{"formula": "SiC (silicon carbide)", "sg": "P6_3mc", "case": "6H phase, sheared along [-12-10] on (10-10), remaining stresses zero", "xc": "r2SCAN meta-GGA", "remark": "on a coarse k-mesh that may miss the band edges", "bandgap at the r2SCAN peak stress [eV]": 0.00}